Calculated properties

- Sc3InAlN5 [Imm2]: DFT (r2SCAN) atomic volume 11.1 Å^3/atom
- HfNb<sub>2</sub>O<sub>4</sub> [I4<sub>1</sub>/amd]: PET-OMat-S (machine-learned potential) (remark: doubtful: this method may have relaxed the cell to another structure than the given one) atomic volume 11.6 Å^3/atom